Simulation summary

| formula | symmetry | system | theory | remark | result |
|---|---|---|---|---|---|
| Ca2MgTe3 | P-3m1 | - | DFT-LDA | - | volume 28.8 Å³/atom |
| AlBGaInP4 | #6 | -1.2% uniaxial strain parallel to [001] | MACE-MPA-0 (machine-learned potential) | without LO-TO splitting | highest zone-center phonon frequency 510 cm-1 |